First-principles data

Compound & Symmetry & System & Method & Remark & Result \\
\hline
GaAlB2P4 & Pm & -0.8% biaxial strain in the (100) plane & LDA & - & energy difference ΔE with respect to the unstrained lattice 1.762 meV/atom; direction-averaged in-plane stress σ$_{ip}$ (positive for tension) -2.307 GPa \\
BaTiAs$_{2}$ & P6$_{3}$/mmc & (0001) plane strained biaxially by +3.6% & PBEsol+DMFT & - & largest screened d-shell local moment in the paramagnetic phase 0.076 Bohr magnetons; largest instantaneous d-shell magnetic moment 1.487 Bohr magnetons; quasiparticle mass enhancement 1/Z 1.111 \\
Ti$_{3}$PtN & Pm$\bar{3}$m & - & r²SCAN & - & density of states N(E) averaged over approximately E$_{F}$ ± 0.2 eV 0.584 states/eV per atom \\
Rb$_{2}$CaSnO$_{4}$ & P2/m & - & r²SCAN+D3(BJ) & - & average ε$_{∞}$ 3.472; direction-averaged n(0) 1.863 \\
rhombohedral Ba2AuN & R-3m, rhombohedral & - & GGA-PBEsol & doubtful & directional harmonic mean hole mass ⟨1/m$_{h}$*⟩⁻¹ 0.437 m₀ \\
Pt$_{4}$Si$_{3}$Ge & Pm & - & SevenNet-0 (machine-learned potential) & without LO-TO splitting & highest-frequency Γ mode without LO–TO splitting 361 cm^-1 \\
LaCu2Ga3 & P6/mmm & -1.6% biaxial strain in the (10-10) plane & r²SCAN+SOC & - & density of states N(E) averaged over approximately E$_{F}$ ± 0.2 eV 0.289 states/eV per atom; direction-averaged in-plane stress σ$_{ip}$ (positive for tension) -2.894 GPa \\
VCo$_{3}$Zn$_{2}$ & P4/mmm & - & GGA-PBEsol & - & bulk modulus K 205 GPa \\
BeCu$_{2}$SnTe$_{4}$ & I$\bar{4}$ & ε_[100] = -2.4%, uniaxial & r²SCAN & - & c-axis length 12.04 angstrom; ρ$_{calc}$ 5.911 g cm⁻³; average distance from each atom to its closest neighbor 2.532 angstrom; distance from tin to the closest atom in its first coordination shell 2.791 angstrom; maximum distance from Sn to its first-shell neighbors 2.791 angstrom; average transverse strain 0.865 % \\
Cd4S3Te & Pmn21 & - & r²SCAN & - & E$_{form}$ -0.75 eV atom⁻¹ \\
HfZrTiSe$_{6}$ & P312 & pressurized to 0.5 GPa & r²SCAN+D3(BJ) & - & volume 23.9 Å^3/atom \\
Si$_{4}$Se$_{7}$S & P3m1 & - & HSE06+D3 & - & frequency of the highest optical mode at Γ in the computed cell 502.8 cm^-1; ΔH$_{mix}$ relative to SiS$_{2}$ (P$\bar{3}$m1) and SiSe$_{2}$ (P$\bar{3}$m1) 7.366 meV/atom \\
Ca$_{3}$LaFe$_{4}$C$_{4}$ & I4mm & - & HSEsol & - & volume 16.0 Å^3/atom \\
CsErS2 & R-3m & +2.4% biaxial strain in the (0001) plane & PET-OMat-S (machine-learned potential) & without LO-TO splitting & highest-frequency Γ mode without LO–TO splitting 254 cm^-1 \\
LaCo2Si2 & I4/mmm & on the lattice of LaOs2Si2 & HISS & - & density of states N(E) averaged over approximately E$_{F}$ ± 0.2 eV 0.254 states/eV per atom; spin polarization ratio near the Fermi energy 2.09 %; max. atomic spin moment m$_{s}$ 1.897 Bohr magnetons \\
Ti5Rh4Al & P4/mmm & - & GGA-PBEsol & - & E$_{form}$ -0.65 eV atom⁻¹ \\
GaSiS & R$\bar{3}$m & - & PBEsol on HSE06 bands + spin-orbit coupling & - & directionally averaged electron mobility at room temperature 750.6 cm² V⁻¹ s⁻¹; μ$_{n}$ (⊥ c, T = 300 K) 725.0 cm² V⁻¹ s⁻¹; c-axis electron mobility at room temperature 802.0 cm² V⁻¹ s⁻¹; p-type carrier mobility at room temperature (orientational average) 94.81 cm² V⁻¹ s⁻¹; mobility of holes parallel to the basal plane at room temperature 58.71 cm² V⁻¹ s⁻¹; hole mobility μ$_{h}$ along [001] at room temperature 167.0 cm² V⁻¹ s⁻¹ \\
SrZnGa$_{4}$ & P6/mmm & - & HISS & - & lowest optical-branch frequency at the BZ center (negative for an imaginary mode) 38.15 cm^-1 \\
LaYOs$_{2}$Ge$_{2}$Si$_{4}$ & Amm2 & - & GGA-PBEsol & without LO-TO splitting & highest-frequency Γ mode without LO–TO splitting 459 cm^-1 \\
Nb8Ni3Ru & C2/m & -1% biaxial strain in the (001) plane & N12 & - & volume 15.4 Å^3/atom \\
MgZn$_{2}$O$_{3}$ & P3m1 & (0001) plane strained biaxially by +2% & LDA & - & volume 11.6 Å^3/atom \\
K$_{2}$ScSbTe$_{3}$S & Pm & ε_[001] = -1.2%, uniaxial & GGA-PBEsol & - & calculated bandgap energy 1.41 eV \\
Zn5Se4Te & Imm2 & - & GGA-PBEsol & doubtful & average ε$_{∞}$ 7.865; direction-averaged n(0) 2.804 \\
Ba$_{3}$Mg$_{4}$O$_{7}$ & Immm & - & SevenNet-0 (machine-learned potential) & - & lowest optical-branch frequency at the BZ center (negative for an imaginary mode) -302.8 cm^-1 \\
NbAgCo$_{3}$Ni & R3m & - & GGA-PBEsol & - & volume 12.2 Å^3/atom \\
silver tetracyanoborate & P$\bar{4}$3m & - & DD-RSH-CAM & - & calculated bandgap energy 9.12 eV \\
PdTe5 & P2/m & +3.6% shear strain between [100] and [010] & GGA-PBEsol & without LO-TO splitting & highest-frequency Γ mode without LO–TO splitting 178 cm^-1 \\
Sn$_{4}$SiGe$_{3}$ & Cm & - & r²SCANh & - & calculated bandgap energy 0.19 eV \\
CuAgZnSiSTe$_{3}$ & P1 & (001) plane strained biaxially by +0.8% & PBEsol0 & - & calculated direct band gap 1.669 eV \\
In$_{3}$As$_{2}$ & R$\bar{3}$m & - & optB88-vdW & - & E$_{form}$ -0.08 eV atom⁻¹ \\
RbBa$_{2}$SbO & P4/mmm & - & HSE06 & - & E$_{form}$ -1.53 eV atom⁻¹ \\
SnTiSe$_{2}$Te$_{2}$ & P3m1 & - & r²SCAN+SOC & - & density of states N(E) averaged over approximately E$_{F}$ ± 0.2 eV 0.270 states/eV per atom \\